Q: What does r2SCAN meta-GGA give for HfZr₂C₃ (C2/m)?
A: The mean Bader basin volume (Hf) is 11.3 Å³, the mean Bader basin volume (Zr) is 11.4 Å³ and the mean Bader basin volume (C) is 14.4 Å³.